Computed values

reaction SiH4* + F* → SiH3* + HF* on Si-terminated C54-TiSi2(111) / optB88-vdW//rev-vdW-DF2 (remark: the same calculation in rev-vdW-DF2 missed its lab check; a pose with a barely broken bond is lower; the barrier may be far too high, as the path may not begin at the reactant's lowest pose) / activation energy Ea (reference: reactants adsorbed separately) 1.56 eV
amorphous mixed oxide of indium, gallium and zinc in the atomic proportions 2:1:2, Ga atom (bonded to 4 O; to 5 O without the defect; 2.46 Å from the defect) at an O vacancy holding two H (charge 0; as two H on metals; the missing O was bonded to 1 In, 1 Ga and 2 Zn; nearest metals Zn at 2.0 Å, Zn at 2.0 Å, Ga at 2.5 Å, In at 2.8 Å and Zn at 3.1 Å) / HSE06 on r²SCAN geometries (remark: such values missed their lab check; a learned potential made the glass; includes a lasting rearrangement of the glass) / gallium-71 quadrupolar coupling C_Q 44.5 MHz